DFT results

When the band of the symmetric Ge-H stretch of GeH3 bonded to Ge (one mode per cell) at the reacting site after the step GeH4(g) → GeH3* + H* (at neighbouring atoms of two dimers in one row (bare Si and bare Ge)) on clean Si(001)-2×1 (2.4 nm² cell) is calculated with rev-vdW-DF2 (remark: not checked against measurements; the product may have lower forms), the infrared intensity per cell for polarization perpendicular to the surface is 28 km/mol.

We ran DFT-PBEsol on the band of the Si-O stretch of OH bonded to Si (mixed with the motion of the slab's own bonds; the lower in wavenumber of 2 such; one mode per cell) at the reacting site before the step O-H* + O-Hf(C5H5)(NMe2)2* → (O)2Hf(C5H5)(NMe2)* + HNMe2 (earlier: HfCp(NMe2)3 binds at O-H and loses NMe2 as HNMe2) on amorphous SiO2 with 4.1 OH per nm² (1.5 nm² cell) (remark: not checked against measurements; one small patch, and a learned potential made the glass; rough, from few k-points) and found that its in-plane IR intensity per cell (x + y) is 260 km/mol.